First-principles data

Formula	System	Method	Remark	Result
three-step thermal ALD of TiSi2 on silicon-terminated C54-phase TiSi2(111) with TiCl4, Si2Cl6 and H2 pulsed in that order	doses: 10 Pa for 2 s then 100 Pa for 10 s then 100 Pa for 10 s, with 5 s purges	a mean-field microkinetic model on optB88-vdW//rev-vdW-DF2 (worse than guessing on published processes)	this model missed its lab check; saturation is unsure, as dense layers rebuild the surface; etching; that may be false, as this functional puts deposition too far uphill	net growth per cycle (GPC) of Si at 400 °C -0.83 atoms/nm²; net growth per cycle (GPC) of Ti at 400 °C -0.42 atoms/nm²
Ta((CH3)3CN)(N(CH3)2)3/SiH2Cl2 thermal ALD process for TaSi2 on Si-terminated TaSi2(10-12)	doses: 10 Pa for 2 s then 100 Pa for 10 s, with 5 s purges	a mean-field microkinetic model on optB88-vdW//rev-vdW-DF2 (worse than guessing on published processes)	this model missed its lab check; growth from the precursor alone may be false; the model has no sink for the precursor's carbon, so any that stays limits growth; some by-products' volatility is assumed; saturation is unsure, as dense layers rebuild the surface; no growth of TaSi2, with solid Si3N4 favoured; that may be false, as this functional puts deposition too far uphill	net growth per cycle (GPC) of Si at 100 °C 0.00 atoms/nm²; net growth per cycle (GPC) of Ta at 100 °C 0.00 atoms/nm²
thermal ABC-type ALD of WSi2 (A = W(C6H6)2, B = SiHCl3, C = H2) on Si-terminated tetragonal WSi2(112)	doses: 10 Pa for 2 s then 100 Pa for 10 s then 100 Pa for 10 s, with 5 s purges	a mean-field microkinetic model on RPBE//rev-vdW-DF2 (worse than guessing on published processes)	this model missed its lab check; the model has no sink for the precursor's carbon, so any that stays limits growth; some by-products' volatility is assumed; no growth of WSi2; that may be false, as this functional puts deposition too far uphill	net growth per cycle (GPC) of Si at 100 °C 0.00 atoms/nm²; net growth per cycle (GPC) of W at 100 °C 0.00 atoms/nm²; net growth per cycle (GPC) of Si at 200 °C 0.00 atoms/nm²; net growth per cycle (GPC) of W at 200 °C 0.00 atoms/nm²; net growth per cycle (GPC) of Si at 300 °C 0.00 atoms/nm²; net growth per cycle (GPC) of W at 300 °C 0.00 atoms/nm²
thermal ALD of TiSi on Si-terminated TiSi(210) (axes b < c < a) from TiCl4, then SiHCl3, then H2	doses: 10 Pa for 2 s then 100 Pa for 10 s then 100 Pa for 10 s, with 5 s purges	a mean-field microkinetic model on RPBE//rev-vdW-DF2 (worse than guessing on published processes)	this model missed its lab check; no growth of TiSi, with solid TiCl3 favoured; that may be false, as this functional puts deposition too far uphill	net growth per cycle (GPC) of Si at 100 °C 0.00 atoms/nm²; net growth per cycle (GPC) of Ti at 100 °C 0.00 atoms/nm²